Simulation summary

HSE06 on r2SCAN+rVV10 geometries run on Be+Hf co-substituted GaN in the zinc blende structure (cation site fractions: Be 16.7%, Hf 16.7%), stress-free, one quasi-random Ga32Be8Hf8N48 cell (remark: not checked against measurements) finished: E_VBM − E_VBM(wurtzite), aligned at the anions = -0.29 eV, conduction band minimum relative to that of the wurtzite phase, anion-aligned = -0.09 eV
HSE06 on r2SCAN+rVV10 geometries run on NaCl-type GaN with 16.7% Be and 16.7% Ti substitution on the cation sublattice, stress-free, one quasi-random Ga32Be8Ti8N48 cell (remark: not checked against measurements) finished: E_VBM − E_VBM(wurtzite), aligned at the anions = -0.03 eV, conduction band minimum relative to that of the wurtzite phase, anion-aligned = -0.19 eV
HSE06 on r2SCAN+rVV10 geometries run on NaCl-type AlN with 16.7% In and 16.7% Gd substitution on the cation sublattice, stress-free, one quasi-random Al32In8Gd8N48 cell (remark: not checked against measurements; 4f levels left out) finished: E_VBM − E_VBM(wurtzite), aligned at the anions = 0.56 eV, conduction band minimum relative to that of the wurtzite phase, anion-aligned = 0.52 eV
HSE06 on r2SCAN+rVV10 geometries run on Be+Si co-substituted GaN in the zinc blende structure (cation site fractions: Be 16.7%, Si 16.7%), stress-free, one quasi-random Ga32Be8Si8N48 cell (remark: not checked against measurements) finished: E_VBM − E_VBM(wurtzite), aligned at the anions = -0.36 eV, conduction band minimum relative to that of the wurtzite phase, anion-aligned = -0.11 eV
HSE06 on r2SCAN+rVV10 geometries run on In+La co-substituted AlN in the zinc blende structure (cation site fractions: In 16.7%, La 16.7%), stress-free, one quasi-random Al32In8La8N48 cell (remark: not checked against measurements) finished: E_VBM − E_VBM(wurtzite), aligned at the anions = -0.11 eV, conduction band minimum relative to that of the wurtzite phase, anion-aligned = -0.08 eV
HSE06 on r2SCAN+rVV10 geometries run on NaCl-type AlN with 16.7% Mg and 16.7% Ge substitution on the cation sublattice, stress-free, one quasi-random Al32Mg8Ge8N48 cell (remark: not checked against measurements) finished: E_VBM − E_VBM(wurtzite), aligned at the anions = -0.16 eV, conduction band minimum relative to that of the wurtzite phase, anion-aligned = 0.09 eV
HSE06 on r2SCAN+rVV10 geometries run on zb Al0.67Sc0.33N with 4.17% anion substitution by As, stress-free, one quasi-random Al32Sc16N46As2 cell (remark: not checked against measurements) finished: E_VBM − E_VBM(wurtzite), aligned at the anions = -0.23 eV, conduction band minimum relative to that of the wurtzite phase, anion-aligned = -0.50 eV
HSE06 on r2SCAN+rVV10 geometries run on zinc blende AlN with Li on 4.17% of the cation sites and P on 4.17% of the cation sites, stress-free, one quasi-random Al44Li2P2N48 cell (remark: not checked against measurements) finished: E_VBM − E_VBM(wurtzite), aligned at the anions = 1.28 eV, conduction band minimum relative to that of the wurtzite phase, anion-aligned = -1.13 eV
HSE06 on r2SCAN+rVV10 geometries run on zinc blende ZnO with Na on 8.33% of the cation sites and Al on 8.33% of the cation sites, stress-free, one quasi-random Zn40Na4Al4O48 cell (remark: not checked against measurements) finished: E_VBM − E_VBM(wurtzite), aligned at the anions = 0.04 eV, conduction band minimum relative to that of the wurtzite phase, anion-aligned = -0.10 eV
HSE06 on r2SCAN+rVV10 geometries run on layered hexagonal (held flat) AlN with Be on 8.33% of the cation sites and Hf on 8.33% of the cation sites, stress-free, one quasi-random Al40Be4Hf4N48 cell (remark: not checked against measurements) finished: E_VBM − E_VBM(wurtzite), aligned at the anions = 1.10 eV, conduction band minimum relative to that of the wurtzite phase, anion-aligned = 0.51 eV
HSE06 on r2SCAN+rVV10 geometries run on Zn+Ge co-substituted AlN in the zinc blende structure (cation site fractions: Zn 16.7%, Ge 16.7%), stress-free, one quasi-random Al32Zn8Ge8N48 cell (remark: not checked against measurements) finished: E_VBM − E_VBM(wurtzite), aligned at the anions = -0.38 eV, conduction band minimum relative to that of the wurtzite phase, anion-aligned = 0.03 eV
HSE06 on r2SCAN+rVV10 geometries run on ZnO, layered hexagonal, buckling suppressed by constraint, In dopant on 12.5% and compensating V_cation on 6.25% of cation sites, stress-free, one quasi-random Zn39In6O48 cell (remark: not checked against measurements) finished: E_VBM − E_VBM(wurtzite), aligned at the anions = -0.22 eV, conduction band minimum relative to that of the wurtzite phase, anion-aligned = 0.07 eV